Calculated properties

crystal  system  method  remark  C_Q (e²qQ/h) of ¹¹⁵In [MHz]
underdense amorphous InGaZnO4 of density 5.24 g/cm³  In atom (bonded to 5 O at 2.02 to 2.26 Å), no defects, quench #6  HSE06 on r2SCAN geometries  such values missed their lab check, which had only other elements; a learned potential made the glass  -371